Simulation summary

Task: estimate the ωB97M-V/SMD//B3LYP-D4 result for HF attack on a Zr(OH)3-OZr(OH)3 cluster representing ZrO2 with Zr–O bond rupture in aqueous medium (no additional explicit waters, 1 M etchant, path with the incoming group binding the metal first) (remark: this method missed its lab check; includes the metal's uptake of water; the metal may hold too few waters; forms with a further bridge, which can be much lower, were left out).
Answer: product-complex free energy at 25 °C, referenced to the free reactants -20.8 kJ/mol

Q: What does ωB97M-V/SMD//B3LYP-D4 give for the aqueous cleavage of the Si-O bond of Si(CH3)(OCH3)(CH2OC(O)(C(CH3)(=CH2)))-OCH3 by acid hydrolysis with H3O⁺ (3 additional explicit water molecules, 1 M etchant, associative mechanism) (remark: this method missed its lab check)?
A: The product-complex free energy at 25 °C, referenced to the free reactants is 22.9 kJ/mol.

Task: estimate the PBE0-D3(BJ)/SMD//B3LYP-D4 result for breaking of the Si–O bond in the SiO2 model compound Si(OH)F2-OSiH3 by ethanoic acid under aqueous conditions (3 additional explicit water molecules, 1 M etchant, associative mechanism) (remark: this method missed its lab check).
Answer: product-complex free energy at 25 °C, referenced to the free reactants 44.8 kJ/mol

Q: What does LC-ωPBE-D3(BJ)/SMD//B3LYP-D4 give for the cleavage of the Si–F bond by water, assisted by HF, in the Si(SiH3)3–F cluster model of halogen-etched silicon in aqueous solution (3 additional explicit water molecules, 1 M etchant, associative mechanism) (remark: this method missed its lab check)?
A: The product-complex free energy at 25 °C, referenced to the free reactants is 32.1 kJ/mol.